First-principles data

Q: What does PBE+D3(BJ) give for ordered SnS1.75Se0.25 (space group Cm) (remark: doubtful)?
A: The reciprocal of the direction-averaged inverse hole effective mass is 0.586 m0.

Q: What does GGA-PBE give for α-NaOH (-0.5% uniaxial strain along [100]) (remark: doubtful)?
A: The reciprocal of the direction-averaged inverse hole effective mass is 1.488 m0.

Q: What does GGA-PBEsol give for TiZr2HfO8 (space group C222) (-3% biaxial strain in the (001) plane) (remark: doubtful)?
A: The reciprocal of the direction-averaged inverse hole effective mass is 2.405 m0.

Q: What does GGA-PBEsol give for Cd4Pb4S7Se (space group Cm)?
A: The reciprocal of the direction-averaged inverse hole effective mass is 0.540 m0.

Task: estimate the revPBE result for CuPt-type In0.5Ga0.5P.
Answer: reciprocal of the direction-averaged inverse hole effective mass 0.188 m0

Task: estimate the mBJ result for Mg2RbBO3F2 (space group R32).
Answer: reciprocal of the direction-averaged inverse hole effective mass 4.934 m0

Q: What does GGA-PBE give for ZrSiC2 (space group R3m)?
A: The reciprocal of the direction-averaged inverse hole effective mass is 0.826 m0.

Q: What does PBE+D3(BJ) give for SrPbSn2O6 (space group Pmm2) (remark: doubtful)?
A: The reciprocal of the direction-averaged inverse hole effective mass is 1.700 m0.

Q: What does GGA-PBE give for SnGe5Se2Te4 (space group Cm) (+2% uniaxial strain along [001], other dimensions held)?
A: The reciprocal of the direction-averaged inverse hole effective mass is 0.232 m0, the energy difference ΔE with respect to the unstrained lattice is 2.531 meV atom⁻¹ and the uniaxial stress σ (positive in tension) is 1.417 GPa.

Task: estimate the GGA-PBEsol result for ordered GaP0.4As0.6 (space group R3m) (-1.5% biaxial strain in the (0001) plane).
Answer: reciprocal of the direction-averaged inverse hole effective mass 0.146 m0, energy difference ΔE with respect to the unstrained lattice 5.770 meV atom⁻¹ and mean in-plane stress σ∥ (positive = tensile) -2.780 GPa

Task: estimate the GGA-PBE result for OsSeTe (space group Pmn2_1).
Answer: reciprocal of the direction-averaged inverse hole effective mass 0.834 m0

Q: What does SCAN give for CaB2PtO6 (space group R-3) (remark: doubtful)?
A: The reciprocal of the direction-averaged inverse hole effective mass is 2.156 m0.

Q: What does GGA-PBEsol give for ZnCoSiO4 (space group Imma)?
A: The reciprocal of the direction-averaged inverse hole effective mass is 3.435 m0 and the maximum local spin moment is 2.487 Bohr magnetons.

Task: estimate the GGA-PBEsol result for HgCuAuI4 (space group P222) (on the lattice of AgCuHgI4).
Answer: reciprocal of the direction-averaged inverse hole effective mass 0.365 m0

Task: estimate the GGA-PBE result for In2SiO5 (space group Pnma).
Answer: reciprocal of the direction-averaged inverse hole effective mass 3.808 m0

Task: estimate the r²SCAN result for ordered Sn0.5Si0.5O2 (space group P2).
Answer: reciprocal of the direction-averaged inverse hole effective mass 5.633 m0

Q: What does GGA-PBE give for ordered Na0.25Rb0.75H (space group Pmmm) (+1% uniaxial strain along [010], other dimensions held) (remark: doubtful)?
A: The reciprocal of the direction-averaged inverse hole effective mass is 0.873 m0.

Q: What does rev-vdW-DF2 give for VMgNaO4 (space group Cmcm)?
A: The reciprocal of the direction-averaged inverse hole effective mass is 2.721 m0.

Task: estimate the rSCAN result for MgSiN2 (space group R3m) (-3% biaxial strain in the (0001) plane) (remark: doubtful).
Answer: reciprocal of the direction-averaged inverse hole effective mass 0.929 m0

Q: What does GLLB-SC give for rock-salt SrO (remark: doubtful)?
A: The reciprocal of the direction-averaged inverse hole effective mass is 1.457 m0.

Q: What does r²SCAN give for B6P5N (space group Cm) (+1.5% shear strain between [100] and [010])?
A: The reciprocal of the direction-averaged inverse hole effective mass is 0.301 m0, the energy difference ΔE with respect to the unstrained lattice is 1.452 meV atom⁻¹ and the shear stress is 2.933 GPa.

Q: What does GGA-PBE give for GeSi2N4 (space group Pm) (-1% uniaxial strain along [001])?
A: The reciprocal of the direction-averaged inverse hole effective mass is 1.155 m0, the energy difference ΔE with respect to the unstrained lattice is 0.970 meV atom⁻¹ and the uniaxial stress σ (positive in tension) is -2.615 GPa.

Task: estimate the rSCAN result for Li5GaN2Te (space group P4/mmm).
Answer: reciprocal of the direction-averaged inverse hole effective mass 0.610 m0

Task: estimate the r²SCAN result for TaN (space group I4_1md) (+2% biaxial strain in the (001) plane, other dimensions held).
Answer: reciprocal of the direction-averaged inverse hole effective mass 0.201 m0, energy difference ΔE with respect to the unstrained lattice 24.00 meV atom⁻¹ and mean in-plane stress σ∥ (positive = tensile) 17.07 GPa